Calculated properties

| formula | space group | case | method | remark | result |
|---|---|---|---|---|---|
| an isolated pair of neutral Te and Os atoms | - | lowest electronic state found, positive if the Os end is positive | scalar-relativistic r²SCAN | - | μ(R = 0.4 Å) 1.58 D; μ(R = 0.45 Å) 2.45 D; μ(R = 0.5 Å) 3.47 D; μ(R = 0.6 Å) -0.26 D; μ(R = 0.7 Å) -4.18 D; μ(R = 0.8 Å) -3.86 D |
| Rh monomer on bare ZrN(100) | - | - | rev-vdW-DF2 | the same calculation in r2SCAN+rVV10 missed its lab check on barriers; the program warned about an electronic state | adatom migration barrier for hopping in the most favorable direction 0.843 eV |
| gas-phase dissociation MgCp(SH)⁻ → MgCp⁻ + SH | - | - | ωB97M-V//ωB97X-D3(BJ) | not checked against measurements | dissociation energy at 0 K 2.86 eV |
| rhombohedral perovskite LaAlO₃ | - | V(La), in its lowest form at each charge | HSE06 | rough, as the host's stress is far from linear; the supercell may bias an open shell's anisotropy; it may have changed its form; not checked against measurements | ΔE_form (-2% biaxial strain, (001) plane, q = -1, EF at VBM) 132 meV |
| bare α-Al2O3(0001) | - | ordered monolayer of the alcohol C12H26O (R-OH → RO* + H*, R = dodecyl, H* on a surface anion), 2.56 molecules per nm², 1 per cell | r²SCAN+rVV10 on rev-vdW-DF2 geometries | not checked against measurements | average reaction energy per adsorbate (uncoated surface and gas as reference, negative = favourable) -2.66 eV |
| an adlayer of SiF on Si-terminated C54-TiSi2(111) | - | 1.36 nm² cell | r²SCAN+rVV10//rev-vdW-DF2 | not checked against measurements; lies above a mixture of thinner and denser layers in rev-vdW-DF2 | adlayer energy of formation normalized per adsorbate, 7.3 adsorbates per nm², reference gases HF, SiH₄ and H₂ -1.50 eV |
| H2 adsorbed on Ru(0001) precovered with 1.9 dmbd per nm² | - | 1.59 nm² cell, dmbd: 2,3-dimethylbutadiene | rev-vdW-DF2 | an adsorbed state may be short-lived | adsorbate net charge from Bader charge analysis -0.10 e; ΔWF on adsorption 0.00 eV; wavenumber of the stiffest harmonic adsorbate mode 2010 1/cm |
| slab model of the monoclinic ZrO₂ (101) surface (P21/c, free-standing, 5 cation layers) | - | bare | HSE06 on r²SCAN+rVV10 geometries | this method missed its lab check; the k-mesh can miss a band edge | average bulk-referenced IP of the two surfaces 7.13 eV |
| dissociative electron attachment to gas-phase AsF₄ yielding F⁻ and AsF₃ | - | - | r²SCAN-D4//ωB97X-D3(BJ) | not checked against measurements | reaction threshold energy from thermochemistry at 0 K -1.57 eV |
| Ge-H cleavage in Ge(GeH₃)₂(OH)-H by F⁻ (Ge cluster model, aqueous) | - | 3 further explicit waters, etchant at 1 mol/L, direct path with no adduct | LC-ωPBE-D3(BJ)/SMD//B3LYP-D4 | this method missed its lab check; the change with temperature is unreliable; rough, as its top isn't a saddle; ωB97M-V's barriers for Ge and SiGe are far above those from measured etch rates | log10 of the pseudo-first-order Eyring rate constant per bond in s⁻¹ at 80 °C and 1 mol/L etchant -12.1 |
| reaction AlH(Cp)* → Al(Cp)* + H* on Al-terminated Al3Ti(110) | - | - | r²SCAN+rVV10//rev-vdW-DF2 | this method puts whole depositions too far uphill | reaction energy for separately adsorbed reactants and products -0.05 eV |
| PtAl2 | Fm-3m | fluorite-type structure, in tension along [100], other stresses relaxed | r2SCAN | - | strain energy at 1% tensile strain 0.5 meV per atom; strain energy at 2.5% tensile strain 3.1 meV per atom; strain energy at 5% tensile strain 11.9 meV per atom; strain energy at 7.5% tensile strain 25.7 meV per atom |
| an adlayer of Al(CH3) on Ni(111) | - | 0.85 nm² cell | RPBE//rev-vdW-DF2 | not checked against measurements; at best metastable in rev-vdW-DF2; lies above a mixture of thinner and denser layers in rev-vdW-DF2 | mean formation energy per adsorbate at 11.8 per nm², against Al(s), CH₄(g) and H₂(g) 0.71 eV |
| dangling bond of O3≡Si• type near the SiO₂/Si₀.₅Ge₀.₅(001) interface (Si₀.₅Ge₀.₅ strained to Si) | - | 3.6 Å into the amorphous SiO2 from interface 2, total charge 0, reaction: Si• + H2 → Si-H + H | LC-ωPBE | one path at one site in one model; the same calculation in HSE06 missed its lab check | forward barrier height 0.52 eV; reverse energy barrier 0.27 eV; reaction energy 0.25 eV |
| OSG network (SiCOH) of composition Si₃₀C₁₀O₅₅H₃₀ with a third as many CH3 groups as silicon atoms | - | one CH4 molecule, at one cell's bottleneck, centred 1.16 Å from the nearest atom of the undisturbed glass, closest contact H to H 2.15 Å | PBE0-D3(BJ) on r²SCAN+rVV10 geometries | not checked against measurements; the glass is a bond-switching model | permeation barrier (highest point on the lowest-barrier path through the glass, relative to the free gas) 0.67 eV; migration barrier from the lowest-energy site to the highest saddle point on the most favorable path through the glass 0.99 eV |
| amorphous InGaZnO_x (In/Ga/Zn molar ratio 3/2/1) | - | O atom (bonded to 2 In and 1 Ga at 1.83 to 2.11 Å), defect-free, quenched sample 1 | r²SCAN with semicore states | such values missed their lab check; a learned potential made the glass; the sign means little, as η is near 1 | C_Q(¹⁷O) -4.28 MHz |
| a single Co adatom on bare α-quartz SiO2(0001), closed by siloxane bridges | - | - | transition-state theory on r²SCAN+rVV10 | this method missed its lab check on barriers; a lower route may have been missed; only a scale, as the barrier is under 3 kT | per-path rate constant for hopping in the lowest-barrier direction at 250 °C 1.6e+11 s⁻¹; per-path rate constant for hopping in the lowest-barrier direction at 400 °C 3.1e+11 s⁻¹ |
| amorphous InGaZnO_x (In/Ga/Zn molar ratio 2/1/1) | - | O atom (bonded to 2 In, 1 Ga and 1 Zn; 3.27 Å from the defect) at an O vacancy (charge 0; the missing O was bonded to 2 In, 1 Ga and 1 Zn; nearest metals Zn at 1.4 Å, In at 2.3 Å, In at 2.4 Å, Ga at 2.4 Å and Zn at 3.5 Å) | r2SCAN | such values missed their lab check; a learned potential made the glass; it may ionize in a larger cell | C_Q(¹⁷O) 4.30 MHz; EFG asymmetry parameter η 0.49 |
| rhombohedral Sb₂Te₃ | R3̄m, #166 | Ru(Sb) | r²SCAN+rVV10 with HSE06 band edges + a hydrogenic model with r²SCAN's band mass | an unsure finite-size correction; spin-orbit coupling matters here, and is left out; less sure for a partly filled d or f shell; this method missed its lab check | E(1−/0) - E_VBM 0.00 eV; E_CBM - E(1−/0) 0.43 eV |
| amorphous InGaZnO4 of low density (5.53 g/cm³) | - | O atom (bonded to 2 In and 1 Zn; 2.84 Å from the defect) at interstitial H (charge +1; as a hydroxyl; nearest metals Ga at 2.3 Å, Zn at 2.6 Å, Zn at 2.7 Å, Ga at 2.9 Å and In at 3.1 Å) | r2SCAN | such values missed their lab check; a learned potential made the glass | C_Q(¹⁷O) 4.81 MHz; EFG asymmetry parameter η 0.46 |
| HfO₂-on-SiO₂ dielectric stack on the (001) surface of silicon | - | Si atom (bonded to 4 O at 1.60 to 1.64 Å; 4.5 Å from the defect's centre; 1.8 Å into the amorphous SiO2 from the SiO2/HfO2 interface nearest the channel's upper face) at interstitial H (charge +1; 1.3 Å into the amorphous SiO2 from the Si/SiO2 interface at the channel's upper face) in a stack | PBEsol ΔSCF on HSE06 geometries | atoms' shifts narrowly missed their lab check; one small model of the interface; the frozen core made Si's shifts 12% too large in test molecules | Si 2p core-level shift relative to the same atom in the defect-free structure -0.03 eV; ΔEB^initial(Si 2p) vs. the same atom without the defect -0.01 eV; Si 2p ΔBE, final-state part (with defect minus without, same atom) -0.02 eV |
| gaseous Si(NH2)(OMe)3 | - | name: aminotrimethoxysilane | r²SCAN-D4//ωB97X-D3(BJ) | not checked against measurements | vertical ionization energy 9.08 eV; adiabatic ionization energy 8.62 eV |
| wurtzite AlN with Be on 16.7% of the cation sites and Si on 16.7% of the cation sites | - | stress-free, one quasi-random Al32Be8Si8N48 cell | PBEsol | - | clamped static relative permittivity perpendicular to the c axis 9.15; ε33^S (static) 10.53 |
| gas-phase dissociative ionization e⁻ + MeN=CH2 → CH2NCH2 + H⁺ + 2 e⁻ | - | parent molecule: N-methylmethanimine | r²SCAN-D4//ωB97X-D3(BJ) | - | reaction threshold energy from thermochemistry at 0 K 17.04 eV |
| Mo | Im-3m | randomly placed Si atoms on Mo sites, 12.0 per 100 lattice sites | PBEsol | - | RMS atomic displacement from lattice sites 0.05 Å; largest principal strain against the perfect crystal at equal volume (in any cell, uncertain by up to 2 points) 0.3 % |
| wurtzite AlN | P63mc | Si on Al's site next to Si on Al's site, in its lowest form at each charge | HSE06 | not checked against measurements | formation energy change ΔE_form of the defect in charge state 0 for a -1.5% hydrostatic change in cell volume 12 meV; formation energy change ΔE_form of the defect in charge state 0 for a +1.5% hydrostatic change in cell volume -16 meV; formation enthalpy change of the defect in charge state 0 with -2% equibiaxial strain in the (001) plane -118 meV; formation enthalpy change of the defect in charge state 0 with +2% equibiaxial strain in the (001) plane 44 meV; E_form(ε = -1%) − E_form(ε = 0), uniaxial σ ∥ [100], q = 0, lowest-energy orientation -64 meV; E_form(ε = +1%) − E_form(ε = 0), uniaxial σ ∥ [100], q = 0, lowest-energy orientation -13 meV |
| TiN(001)/a-HfO₂/TiN(001) stack with 5.2 extra O atoms per nm² | - | Hf atom (bonded to 7 O at 2.04 to 2.25 Å; 3.4 Å into the amorphous HfO2 from the electrode's outer plane) in a stack | LAK ΔSCF on r²SCAN geometries | atoms' shifts narrowly missed their lab check; one small model of the interface; the stack has a lower, rebuilt form; the oxide's binding energies are probably too high | Hf 4f binding energy relative to gas-phase HfF₄ (solid referenced to the Fermi level, gas to the vacuum level) -8.71 eV |
| Sn-doped polar orthorhombic (Pca2_1) Hf₀.₅Zr₀.₅O₂ with Sn on 6.25% of the cation sites and uncompensated vacancies on 1.56% of the O sites | - | stress-free, one quasi-random Hf15Zr15Sn2O63 cell, single domain, axis 1 the long one and 3 along the polarization as counted from fluorite | LDA | not checked against measurements | stiffness coefficient C44 86 GPa; stiffness coefficient C55 89 GPa; stiffness coefficient C66 124 GPa |
| gaseous CoI⁺ | - | quartet, cation of: cobalt monoiodide | ωB97X-D3(BJ) | - | Hirshfeld charge q(Co) 0.77 e; Hirshfeld charge q(I) 0.23 e; Hirshfeld spin population ρ_spin(Co) 2.49; Hirshfeld spin population ρ_spin(I) 0.51 |
| amorphous In-Ga-O with In:Ga = 3:1 | - | O atom (neighbours Ga at 1.86 Å (which has 4 O), In at 2.09 Å (6 O), In at 2.15 Å (6 O); 3.41 Å from the defect) at an O vacancy (charge +2; the missing O was bonded to 3 In and 1 Ga; nearest metals In at 2.4 Å, In at 2.4 Å, In at 2.7 Å, Ga at 3.0 Å and Ga at 3.5 Å) | LAK with a full core hole on r²SCAN geometries | such values missed their lab check; a learned potential made the glass; includes a lasting rearrangement of the glass | E_onset(with defect) − E_onset(without defect) for the same atom's O K-edge absorption -0.37 eV; O K-edge XAS spectral centroid relative to that of the same atom in the absence of the defect 0.23 eV |
| amorphous Hf₂Si₂O₅N₂ network | - | reaction Hf-O + H2O → Hf-OH + H-O of one molecule with one Hf-O bond, at one 2.11 Å bond picked as typical, with the attacked Hf bonded to 4 O and 2 N, and the leaving O to 1 Si and 2 Hf at angles of 97° and 100° to the bond | transition-state theory on r²SCAN+rVV10 | not checked against measurements; a learned potential made the glass; other bonds change too; the search is unsure in glasses with a metal; rough, as the saddle's unstable mode wasn't resolved; the attacked bond doesn't fully break; a higher saddle may lie on the way; no tunnelling or back reaction | lg r at 400 °C (reaction frequency r per bond in s⁻¹, gas uptake equilibrated at 1 bar) -4.5; lg r at 900 °C (reaction frequency r per bond in s⁻¹, gas uptake equilibrated at 1 bar) -0.8 |
| gas-phase reaction PtMe2(PMe3)2 → PtMe2(PMe3) + PMe3 | - | - | ωB97M-V//PBE0-D3(BJ) | not checked against measurements | bond strength as the dissociation enthalpy at T = 298 K 188.6 kJ mol⁻¹; reaction free energy at 298 K and 1 bar 128 kJ mol⁻¹; reaction free energy at 500 K and 1 bar 87 kJ mol⁻¹; reaction free energy at 700 K and 1 bar 48 kJ mol⁻¹ |